Sc₃MgRu₂ (space group P4/mmm, no. 123)
functional: DFT-r2SCAN
G: 43 GPa
modulus of elasticity: 111 GPa

Cs₂Cd₃GeAs₄ (space group C222, no. 21)
functional: r2SCAN+rVV10
G: 16 GPa
modulus of elasticity: 41 GPa

Th₂Ni₂Sn (space group Cmmm, no. 65)
functional: DFT-r2SCAN
G: 35 GPa
modulus of elasticity: 94 GPa

YPt₂Pb (space group P6₃/mmc, no. 194)
functional: DFT-r2SCAN
G: 37 GPa
modulus of elasticity: 101 GPa

TlLaF6 (space group P21/m)
functional: DFT-r2SCAN
G: 31 GPa
modulus of elasticity: 82 GPa

WRu₂Be (space group Fm3̄m, no. 225)
functional: DFT-r2SCAN
G: 135 GPa
modulus of elasticity: 350 GPa

L10 TiIr
functional: DFT-PBE
G: 79.9 GPa
modulus of elasticity: 215 GPa

La₃V₄O₁₂ (space group Im3̄, no. 204)
functional: DFT-PBE
G: 93 GPa
modulus of elasticity: 238 GPa

Ta₂Re (space group P3̄m1, no. 164)
functional: DFT-r2SCAN
G: 108 GPa
modulus of elasticity: 284 GPa

BaPd₂As₂ (space group P4/nmm, no. 129)
functional: DFT-r2SCAN
G: 35 GPa
modulus of elasticity: 92 GPa

TlNdS₂ (space group R3̄m, no. 166)
functional: DFT-r2SCAN
G: 26 GPa
modulus of elasticity: 65 GPa

NaTl₂VO₄ (space group P2₁/m, no. 11)
functional: r2SCAN+rVV10
G: 13 GPa
modulus of elasticity: 34 GPa

CsNiInF6 (space group Imma)
functional: r2SCAN+U
G: 27 GPa
modulus of elasticity: 69 GPa

SrRh₂Si₂ (space group I4/mmm, no. 139), without spin polarization
functional: DFT-r2SCAN
G: 71 GPa
modulus of elasticity: 170 GPa

CaBeB (space group P63/mmc)
functional: DFT-r2SCAN
G: 31 GPa
modulus of elasticity: 82 GPa

Pr₂BeSi₂B₃ (space group Cmmm, no. 65)
functional: DFT-PBE
G: 91 GPa
modulus of elasticity: 216 GPa